The reaction Hf(NEtMe)4 → HfC12H32N4(H)* (in which the surface's O-H bond parts, with what it took from the surface in brackets; Hf(NEtMe)4 = tetrakis(ethylmethylamido)hafnium) at a full inhibitor layer of trimethoxy(propyl)silane (bound by Si(nPr)(OMe)3 + H* → SiC5H13O2* + CH4O; 2.5 per nm²), less one molecule per cell, on amorphous HfO2 with 6.7 OH per nm² (1.19 nm² cell, gas at 10 Pa) was studied in transition-state theory on optB88-vdW//r2SCAN+rVV10 (remark: not checked against measurements; crowded by its periodic images; one patch of a glass that a learned potential made; the product can fall back, so it assumes a further step that takes 1 s; with estimated vibrations), where its common logarithm of the net per-site reaction rate in s⁻¹ at 150 °C, competition from other reactions ignored equals -6.7, its common logarithm of the net per-site reaction rate in s⁻¹ at 250 °C, competition from other reactions ignored equals -8.9 and its common logarithm of the net per-site reaction rate in s⁻¹ at 350 °C, competition from other reactions ignored equals -10.4.